First-principles data

Compound, Case, Theory, Remark, ΔE vs. rutile [meV per formula unit]
brookite TiO2 with 2 Mg for Ti and 2 O vacancies in 8 formula units, "lowest arrangement found, stress-free", DFT-LDA, the same calculation in r2SCAN+rVV10 missed its lab check; the rutile cell is probably only metastable; the brookite cell is partly reconstructed; these methods wrongly put other TiO2 phases below rutile; the brookite cell's phonons weren't tested, -132.6
"anatase TiO2:P,N (2 P replacing Ti, 2 N replacing O, 8-formula-unit cell)", "lowest arrangement found, stress-free", HSE06 on r²SCAN+rVV10 geometries, the same calculation in r2SCAN+rVV10 missed its lab check; the rutile cell is partly reconstructed; these methods wrongly put other TiO2 phases below rutile, -127.6
brookite TiO2 with 4 Al for Ti and 4 Ta for Ti in 8 formula units, "lowest arrangement found, stress-free", r²SCAN+rVV10, this method missed its lab check; these methods wrongly put other TiO2 phases below rutile; the brookite cell's phonons weren't tested, -7.0
anatase TiO2 with 1 Ba for Ti and 1 O vacancy in 16 formula units, "lowest arrangement found, stress-free", HSE06 on r²SCAN+rVV10 geometries, the same calculation in r2SCAN+rVV10 missed its lab check; the rutile cell is partly reconstructed; the rutile cell can't hold a distortion that may lower it; the anatase cell is partly reconstructed; these methods wrongly put other TiO2 phases below rutile, -82.8
"(Y, Sb) co-doped TiO2 in the α-PbO2 structure (1 Y and 1 Sb on Ti sites per 8 f.u.)", "lowest arrangement found, stress-free", GGA-PBEsol, the same calculation in r2SCAN+rVV10 missed its lab check; these methods wrongly put other TiO2 phases below rutile; the α-PbO2-type cell's phonons weren't tested, -56.4
α-PbO2-type TiO2 with 1 Al for Ti and 1 P for Ti in 16 formula units, "lowest arrangement found, stress-free", DFT-LDA, the same calculation in r2SCAN+rVV10 missed its lab check; the rutile cell can't hold a distortion that may lower it; these methods wrongly put other TiO2 phases below rutile; the α-PbO2-type cell's phonons weren't tested, -39.7
anatase TiO2 supercell of 12 formula units with 1 Ti replaced by Pb and 1 O vacancy, "lowest arrangement found, stress-free", GGA-PBEsol, the same calculation in r2SCAN+rVV10 missed its lab check; the rutile cell is partly reconstructed; the rutile cell can't hold a distortion that may lower it; the anatase cell is partly reconstructed; these methods wrongly put other TiO2 phases below rutile, -98.5
anatase cell of 8 TiO2 units with scandium replacing 2 of the titanium atoms and 2 Li in the interstices, "lowest arrangement found, stress-free", GGA-PBEsol, the same calculation in r2SCAN+rVV10 missed its lab check; these methods wrongly put other TiO2 phases below rutile, -61.7
"(N, F) co-doped TiO2 in the α-PbO2 structure (1 N and 1 F on O sites per 8 f.u.)", "lowest arrangement found, stress-free", r²SCAN+rVV10, this method missed its lab check; these methods wrongly put other TiO2 phases below rutile; the α-PbO2-type cell's phonons weren't tested, -13.8
"(In, W) co-doped TiO2 in the α-PbO2 structure (2 In and 1 W on Ti sites per 8 f.u.)", "lowest arrangement found, stress-free", DFT-LDA, the same calculation in r2SCAN+rVV10 missed its lab check; these methods wrongly put other TiO2 phases below rutile; the α-PbO2-type cell's phonons weren't tested, -87.6
TiO2 in the α-PbO2 structure with 1 Ti replaced by Be and 1 oxygen vacancy in a cell of 16 formula units, "lowest arrangement found, stress-free", r²SCAN+rVV10, this method missed its lab check; the rutile cell is partly reconstructed; the rutile cell can't hold a distortion that may lower it; the α-PbO2-type cell is partly reconstructed; these methods wrongly put other TiO2 phases below rutile; the α-PbO2-type cell's phonons weren't tested, 11.8
"(La, F)-codoped TiO2 in the α-PbO2 structure (1 La_Ti + 1 F_O in 8 f.u.)", "lowest arrangement found, stress-free", GGA-PBEsol, the same calculation in r2SCAN+rVV10 missed its lab check; the rutile cell is partly reconstructed; the α-PbO2-type cell is partly reconstructed; these methods wrongly put other TiO2 phases below rutile; the α-PbO2-type cell's phonons weren't tested, -14.4
anatase cell of 8 TiO2 units with erbium replacing 1 of the titanium atoms and 1 H in the interstices, "lowest arrangement found, stress-free", HSE06 on r²SCAN+rVV10 geometries, the same calculation in r2SCAN+rVV10 missed its lab check; these methods wrongly put other TiO2 phases below rutile, -72.9
anatase TiO2 with 2 La for Ti and 1 Mo for Ti in 8 formula units, "lowest arrangement found, stress-free", DFT-LDA, the same calculation in r2SCAN+rVV10 missed its lab check; the rutile cell is partly reconstructed; the anatase cell is probably only metastable; the anatase cell is partly reconstructed; these methods wrongly put other TiO2 phases below rutile, -144.8
"anatase TiO2:Mg,F (1 Mg replacing Ti, 2 F replacing O, 16-formula-unit cell)", "lowest arrangement found, stress-free", HSE06 on r²SCAN+rVV10 geometries, the same calculation in r2SCAN+rVV10 missed its lab check; these methods wrongly put other TiO2 phases below rutile, -62.3
anatase cell of 8 TiO2 units with gallium replacing 2 of the titanium atoms and 2 Li in the interstices, "lowest arrangement found, stress-free", DFT-LDA, the same calculation in r2SCAN+rVV10 missed its lab check; functionals give different forms of the rutile cell; these methods wrongly put other TiO2 phases below rutile, -62.1